Calculated properties

Formula, Space group, Case, Functional, Remark, Result, measured
ordered Si0.5Ge0.5, R-3m, "(11-20) facet, 4.0 Å slab, dangling bonds saturated with H", DFT-PBE, -, calculated band gap 2.07 eV, "Si0.5Ge0.5 (alloy, amorphous): optical gap = 1.45 eV (film, hydrogenated a-Si,Ge:H, about 50 at.% Ge, glow discharge, Tauc plot)"
Cu3Mn9C2N, P-3m1, -, DFT-PBE, -, density of states within about 0.4 eV of the Fermi level 0.955 states/eV per atom; spin polarisation near the Fermi level -7.92 %; largest spin moment on one atom 2.002 μB, -
orthorhombic molybdenum digermanide, -, "(001) facet, t_film = 8.5 Å", DFT-PBEsol, -, work function 4.04 eV, -
Hg3Li, P63/mmc, "substitutional Cd impurity at the Li site, (0001)-oriented, in-plane biaxial strain of +1.2%, 1 of 6 sites doped", DFT-PBEsol, -, substitution energy 1.02 eV, -
LiP5, Pna21, "(100) facet, t_film = 15.7 Å", DFT (LDA), doubtful: it includes the strain energy of another functional's geometry, surface energy 0.83 J/m², -
ZnZrP, P31m, -, DFT-PBE, -, density of states within about 0.4 eV of the Fermi level 0.537 states/eV per atom, -
AlGaInP3, P3m1, "neutral P-on-Al antisite, supercell size: 24 atoms, reference: pure elements", DFT-PBEsol, doubtful, formation energy 2.65 eV, -
delafossite CoPdO2, R-3m, "(11-20) facet, t_film = 5.7 Å", DFT-PBEsol, -, density of states within about 0.2 eV of the Fermi level 0.776 states/eV per atom, -